First-principles data

At the r2SCAN+rVV10 level, CaV2O6 (calcium metavanadate) (Cmce, orthorhombic) shows a calculated energy band gap of 3.25 eV.
At the DFT (r2SCAN) level, Sn3AlBa (P-3, trigonal) shows a calculated energy band gap of 0.00 eV.
At the hybrid DFT (HSE06) level, Nd2TiVO6 (P21/c) (remark: 4f moments left out) shows a net magnetic moment μ of 0.00 μB/atom.
According to DFT (r2SCAN), AuIrO4 (P-1) has a heat of formation of -0.43 eV atom⁻¹.
According to DFT (r2SCAN), the (001) facet of GeP2 (germanium diphosphide) (Pnma, orthorhombic) has an E_vac − E_VBM of 5.75 eV.
At the DFT (r2SCAN) level, W3Co2Al (P2) (remark: the magnetic order is undecided) shows a maximum atomic magnetic moment μ_max of 2.12 Bohr magnetons, a Js of 0.31 T, an abs(P(EF)) of 14 % and a FM stabilisation energy against the most favourable competing order of 0.0 meV per magnetic atom.
At the PBEsol+DMFT at 600 K with a fixed double counting, paramagnetic level, Hf2Ti2VMn6Si (P-3m1) (double counting: fixed, bands: pbesol, kelvin: 600) shows a PM-state E_gap (DMFT) of 0.0 eV, a mass enhancement m*/m from DFT+DMFT of 1.95, a γ_DMFT per f.u. of 69.4 mJ/(mol K²), a maximum persistent local magnetic moment along one axis in the paramagnetic state (DMFT) of 0.97 Bohr magnetons and a largest instantaneous local magnetic moment along one axis from DMFT of 2.28 Bohr magnetons.
At the DFT (r2SCAN) level, VTi3Ca4N8 (P4mm, tetragonal) shows a maximum atomic magnetic moment μ_max of 0.58 Bohr magnetons, a Js of 0.00 T and a FM stabilisation energy against the most favourable competing order of -51 meV per magnetic atom.
At the DFT (PBEsol) level, BeLa2GeSiB (P6_3mc, hexagonal) shows a net magnetic moment μ of 0.00 μB/atom.
At the hybrid DFT (HSE06) level, InAuZr (F-43m, cubic) shows a calculated energy band gap of 0.68 eV.
According to DFT (r2SCAN), Nb3Ge5 (I4/mcm, tetragonal) has a V/N of 17.2 A^3/atom.
According to DFT (r2SCAN), the (111) surface of LiLaV2O6 (Cmmm) (remark: perhaps lowered by a distortion) has a surface energy of 1.00 J/m2.
At the r2SCANh level, wolframite-type InVO4 (P2/c) shows a net magnetic moment μ of 0.00 μB/atom.
According to DFT (r2SCAN), InY3BaSi2 (Pmmm, orthorhombic) has a V/N of 28.5 A^3/atom.
According to r2SCAN+rVV10, W3S7 (P2) has a V/N of 20.1 A^3/atom.
According to r2SCAN+rVV10, cubic BaCl2 (Fm-3m) has an incompressibility of 34 GPa. Measurements on BaCl2 (Pnma) find a bulk modulus of 47.2 GPa.
According to r2SCAN+rVV10, WNbGaS5 (Pm, monoclinic) has a V/N of 18.4 A^3/atom.
At the DFT (r2SCAN) level, the (110) surface of Ir2WO6 (Pna21) shows an E_vac − E_VBM of 5.29 eV.
At the r2SCAN+rVV10 level, SnSiF (R-3m, rhombohedral) shows a heat of formation of -1.00 eV atom⁻¹.
According to r2SCAN+rVV10, Eu2Cs3Cl9(10-13) surface (P-3m1, trigonal) has a surface energy of 0.23 J/m2.
According to DFT (r2SCAN), Co7Si (Im-3m, cubic) has a density of 8.35 g/cm^3, a decomposition energy ΔEd (compound minus competing phases) of 10 meV/atom, a cohesive energy per atom of 4.83 eV atom⁻¹ and a total DOS at the Fermi energy of 0.77 per eV per atom.
According to hybrid DFT (HSE06), Al2MnLa2SrO9 (I4/mmm, tetragonal) has a heat of formation of -3.06 eV atom⁻¹.
At the DFT (r2SCAN) level, In3Y2N5 (P3m1, trigonal) shows a maximum atomic magnetic moment μ_max of 0.24 Bohr magnetons, a Js of 0.01 T, an abs(P(EF)) of 61 % and a FM stabilisation energy against the most favourable competing order of 5 meV per magnetic atom.
At the hybrid DFT (HSE06) level, La5P3Te (R3m, rhombohedral) shows a calculated energy band gap of 0.00 eV.
At the hybrid DFT (HSE06) level, GaFe3O6 (P-1, triclinic) shows a V/N of 10.9 A^3/atom.
According to DFT (r2SCAN), Ni6Y3N (Pmn2_1, orthorhombic) has a heat of formation of -0.58 eV atom⁻¹.
According to r2SCAN+U, HfFe2O5 (P-1, triclinic) has a maximum atomic magnetic moment μ_max of 3.96 Bohr magnetons, a Js of 0.00 T and a FM stabilisation energy against the most favourable competing order of -165.2 meV per magnetic atom.
According to r2SCAN+U, beta-chromium(III) phosphate (Cmcm, orthorhombic) has an incompressibility of 133 GPa.
At the DFT (r2SCAN) level, BiTlCd4As4(201) surface (P2/m, monoclinic) shows a surface energy of 0.32 J/m2.
According to r2SCAN+DMFT at 600 K with J = 1 eV and a fixed double counting, paramagnetic, GaFe2Y6 (Immm, orthorhombic) (j: 1.0, double counting: fixed, bands: r2scan, kelvin: 600) has a PM-state E_gap (DMFT) of 0.0 eV, a maximum persistent local magnetic moment along one axis in the paramagnetic state (DMFT) of 1.03 Bohr magnetons and a largest instantaneous local magnetic moment along one axis from DMFT of 2.09 Bohr magnetons.
At the DFT (r2SCAN) level, SrMgIn2O5 (Cmcm) shows a V/N of 12.6 A^3/atom.
At the r2SCAN+DMFT at 600 K with a fixed double counting level, CaCu5-type LaNi5 (P6/mmm) (double counting: fixed, bands: r2scan, kelvin: 600) shows a magnetic-ion PDOS normalized to the total DOS at the poorer DMFT gap edge (0 when the gap is absent or determined by a wide band) of 0.00 %.